Simulation summary

compound  space group  case  theory  remark  average change in carbon 1s binding energy from its perfect-crystal value for 4 atoms 1.8 Å from the defect center (initial-state approximation) [eV]  average change in carbon 1s binding energy from its perfect-crystal value for 12 atoms 2.6 Å from the defect center (initial-state approximation) [eV]
C  Fd-3m  Tc on C's site, charge -1  r²SCAN  such values missed their lab check; one k-point can split like atoms by about 0.3 eV  -2.57  -0.92